orthorhombic MoSn6W2 (C222) by PBE => volume 20 Å³/atom